Simulation summary

Within HSE06 ΔSCF on r2SCAN+rVV10 geometries, a Cl atom (in ClMoO2; bonded to Mo) of reacted MoO2Cl2 (split into ClMoO2 (on Ge and Si) and Cl (on Si)) on adsorbate-free (100) surface of Si0.5Ge0.5 with p(2×2)-ordered tilted dimers (coverage 0.82 × 10¹⁴ cm⁻²) (remark: not checked against measurements; one random arrangement of the alloy; other products may be lower; less sure, as electrons probably drifted into a level that the hole pulls down) is found to have a ΔE_B(Cl 2p3/2) relative to Mo-bonded Cl in MoO2Cl2 gas of -2.59 eV.
Within optB88-vdW//r2SCAN+rVV10, the reaction Ru(tmm)(CO)3 → C7H5O3Ru* + H* (by C-H scission; Ru(tmm)(CO)3 = tricarbonyl(trimethylenemethane)ruthenium) at a full inhibitor layer of (dimethylamino)trimethylsilane (bound by SiMe3(NMe2) → SiC5H14N* + ½ H2; 2.0 per nm²) on bare cobalt(0001) (surface cell area 1.47 nm²) (remark: not checked against measurements; the inhibitors move aside, over an unknown barrier; the top may be a constrained point on the way into the layer) is found to have a transition-state energy relative to the separated reactants of -0.18 eV and a ΔE_TS = E_TS(with inhibitor) − E_TS(without inhibitor), best site on each surface of 1.79 eV.
the reaction Mo((CH3)3CN)2Cl2* → Mo((CH3)3CN)Cl2* + (CH3)3CN* on Mo(110) was studied in harmonic transition-state theory on RPBE//rev-vdW-DF2 (remark: a bond is so stretched that an adsorbate may be little more than its pieces; the barrier may be far too high, as the path may not begin at the reactant's lowest pose; it probably has a faster way to split; further bonds break past the saddle), where its log10 of the reverse reaction rate per site in s⁻¹ at unit coverages and 300 °C equals 0.0.
Within r2SCAN+rVV10 with HSE06 band edges, Sn on Mo's site in 3R-MoS2 in R3m (with the pure elements as reservoirs) (remark: not checked against measurements) is found to have an E_form (E_F at midgap) of 5.03 eV and a most stable charge state with the Fermi level at midgap of -1 e.
Within rev-vdW-DF2//r2SCAN+rVV10, the reaction O(surface) + Br2(g) → 2 Br(surface) + 1/2 O2(g) on originally bare rutile-type TiO2(110) slab with 1.7 O nm⁻² removed and 2 Br added in place of each (1.15 nm² supercell) (remark: not checked against measurements; a rebuilt layer, which a real surface needn't reach; sensitive to the slab's thickness) is found to have a mean reaction energy between zero coverage and this coverage of 0.46 eV.
Within PBE0-D3(BJ)//ωB97X-D3(BJ), gaseous IrMeCl3⁻ (singlet, anion of: trichloro(methyl)iridium) (remark: a ground state's spin is unsure) is found to have an electronic energy of the triplet state with respect to the singlet state of -0.01 eV.
A Ga atom (bonded to 4 O; 3.34 Å from the defect) at an O vacancy (charge +2; the missing O was bonded to 2 In, 1 Ga and 1 Zn; nearest metals In at 2.0 Å, Zn at 2.1 Å, Ga at 2.3 Å, In at 2.8 Å and In at 2.8 Å) in amorphous InGaZnO4 (cooled at 3 K/ps) was studied in r2SCAN (remark: not checked against measurements; a learned potential made the glass; includes a lasting rearrangement of the glass; without the cell's charged background, about 0.2 eV higher per unit of positive charge; with the core hole its sign may differ), where its initial-state gallium 1s core-electron binding energy minus its mean value in the film without defects equals -0.06 eV and its Ga 1s binding energy shift in the initial-state approximation, relative to the same atom without the defect equals 0.03 eV.
Within ωB97M-V//ωB97X-D3(BJ), gaseous ZrO(OH) (name: hydroxooxozirconium) is found to have a change in cation energy upon geometry optimization from the neutral structure of -0.11 eV and a ΔE for anion relaxation from the neutral equilibrium structure of -0.04 eV.
the gas-phase dissociation TMDSO → CH3SiH(O)CH3 + SiHMe2 (parent molecule: 1,1,3,3-tetramethyldisiloxane) was studied in CCSD(T)//ωB97X-D3(BJ) (remark: not checked against measurements), where its bond dissociation energy (BDE) at 0 K equals 5.85 eV.
Vacancy-mediated migration of Sn in NiSi (nickel monosilicide) in Pnma, #62 (Si-site species + V_Si pair, cell setting with b < a < c) was studied in PBEsol on r2SCAN geometries (remark: not checked against measurements; an upper bound; activation energies built on it missed their lab check), where its migration barrier E_m (∥ [010]) equals 1.60 eV, its upper bound on the migration barrier for three-dimensional diffusion equals 1.88 eV and its highest saddle-point energy for solute jumps, relative to the most stable solute–vacancy pair equals 0.58 eV.
Within r2SCAN ΔSCF on r2SCAN+rVV10 geometries, an O atom (bonded to C, and to Ru of the surface) of intact adsorbed tBuCOOH on 0.25 ML O(hcp)/Ru(0001)-(2×2) (coverage 0.99 × 10¹⁴ cm⁻²) (remark: not checked against measurements) is found to have a core-level O 1s binding-energy shift (relative to O bonded to C in gaseous tBuCOOH, after adding the adsorbate-free surface's work function) of -0.57 eV, an initial-state part of the O 1s shift (relative to O bonded to C in gaseous tBuCOOH, after adding the adsorbate-free surface's work function) of 2.07 eV and a final-state (screening) part of the O 1s shift (relative to O bonded to C in gaseous tBuCOOH, after adding the adsorbate-free surface's work function) of -2.64 eV.
Substitutional Y on the B site (Y_{B}) in zinc-blende boron monophosphide (neutral, Y relaxed off-center, defect concentration 1 × 10²⁰ cm⁻³) was studied in r2SCAN + T-matrix and Boltzmann transport (remark: this method missed its lab check; may not be converged in the phonon mesh), where its lattice thermal conductivity at room temperature with a boundary scattering length of 20 nm equals 23.8 W/mK, its lattice thermal conductivity at room temperature with a boundary scattering length of 100 nm equals 46.4 W/mK and its lattice thermal conductivity at room temperature with a boundary scattering length of 1000 nm equals 67.6 W/mK.